{"formula": "oxygen-vacancy–chlorine complex near the interface of o-HfO2(100) grown on a-SiO2", "case": "within orthorhombic-phase HfO2 at a distance of 0.7 Å from interface 1", "xc": "r2SCAN", "remark": "one site in one model; shallow levels aren't counted", "preferred charge state with E_F at the top of the valence band of orthorhombic HfO2 [e]": 1, "favoured charge state with the Fermi level at the conduction band edge of orthorhombic HfO2 [e]": -1}